Calculated properties

With LAK on r2SCAN geometries, we obtain for a Zn atom (bonded to 4 O; 3.51 Å from the defect) at interstitial H (charge -1; as H on metal; nearest metals Ga at 1.6 Å, Zn at 2.4 Å, Ga at 3.3 Å, Zn at 3.4 Å and Zn at 3.5 Å) in amorphous InGaZnO4 of low density (4.75 g/cm³) (remark: such values missed their lab check; a learned potential made the glass; usually not the lowest form at this charge) a ⁶⁷Zn quadrupole coupling C_Q (eQV_zz/h) of -19.2 MHz.